Calculated properties

Calculations on Ba on In's site in ZnInGaO4 (R3m) (with the pure elements as reservoirs) with rev-vdW-DF2 with HSE06 band edges (remark: not checked against measurements) yield a formation energy with the Fermi level at midgap of 0.56 eV and a defect charge state q (E_F at midgap) of -1 e.